{"formula": "Yb6RuO12", "sg": "R-3", "xc": "r²SCAN", "net spin moment [μB per atom]": 0.53}
{"formula": "K2PuSnBr8", "sg": "P2/m, monoclinic", "xc": "r2SCAN+U", "net spin moment [μB per atom]": 0.00}
{"formula": "NaCoH2BP2O9", "sg": "P21/c, monoclinic", "xc": "r2SCAN+U", "net spin moment [μB per atom]": 0.19}
{"formula": "MgCo2(PO4)2", "sg": "P21/c", "xc": "r2SCAN+U", "net spin moment [μB per atom]": 0.00}
{"formula": "AcNpTiO6", "sg": "P312, trigonal", "xc": "r²SCAN", "net spin moment [μB per atom]": 0.22}
{"formula": "Ba2NpTaO6", "sg": "C2/m, monoclinic", "xc": "r²SCAN", "net spin moment [μB per atom]": 0.00}
{"formula": "BaMgRhAl2", "sg": "P4/mmm, tetragonal", "xc": "r²SCAN", "net spin moment [μB per atom]": 0.14}
{"formula": "LiZn5F12", "sg": "Cmmm, orthorhombic", "xc": "r²SCAN", "net spin moment [μB per atom]": 0.06}
{"formula": "ZnVMoO4", "sg": "C2/c, monoclinic", "xc": "r2SCAN+U", "net spin moment [μB per atom]": 0.00}
{"formula": "CsNpTaO6", "sg": "Imma, orthorhombic", "xc": "r2SCAN+U", "net spin moment [μB per atom]": 0.00}
{"formula": "Cs2PuBr4", "sg": "I4/mmm", "xc": "r2SCAN+rVV10", "net spin moment [μB per atom]": 0.86}
{"formula": "RbNaPuF6", "sg": "P-31c, trigonal", "xc": "r²SCAN", "net spin moment [μB per atom]": 0.44}